DFT results

anatase TiO2 (I41/amd) with H on 3.12% of the O sites (1.8×10²¹ cm⁻³), periodic array of neutral dopants, at the undoped r2SCAN lattice, no spin-orbit coupling by LAK on r2SCAN geometries (remark: not checked against measurements) -> ΔE_V on doping (host-core aligned) -0.098 eV, unfolded spectral weight of the valence band maximum 89 %, fraction of the valence band edge state on hydrogen 0.1 %, conduction-band shift ΔE_c relative to the undoped crystal, aligned at the host cores 0.065 eV, band-unfolding weight of the CBM state 98 %, atom-projected weight of H at the conduction band edge E_C 0.0 %
hexagonal GaN (P63mc) with Al substituting for 6.25% of the Ga atoms (2.7×10²¹ cm⁻³), neutral dopants in a periodic supercell, undoped r2SCAN lattice parameters, without SOC by TASK on r2SCAN geometries (remark: not checked against measurements) -> ΔE_V on doping (host-core aligned) -0.043 eV, unfolded spectral weight of the valence band maximum 97 %, fraction of the valence band edge state on aluminum 0.4 %, conduction-band shift ΔE_c relative to the undoped crystal, aligned at the host cores 0.068 eV, band-unfolding weight of the CBM state 99 %, atom-projected weight of Al at the conduction band edge E_C 0.9 %
Mg-substituted cubic BN (F-43m) ([Mg] = 5.3×10²¹ cm⁻³, 6.25% of B sites), neutral dopants in a periodic supercell, undoped r2SCAN lattice parameters, without SOC by HSE06 on r2SCAN geometries (remark: not checked against measurements) -> ΔE_V on doping (host-core aligned) 0.477 eV, unfolded spectral weight of the valence band maximum 74 %, fraction of the valence band edge state on magnesium 2.9 %, conduction-band shift ΔE_c relative to the undoped crystal, aligned at the host cores 0.065 eV, band-unfolding weight of the CBM state 95 %, atom-projected weight of Mg at the conduction band edge E_C 4.9 %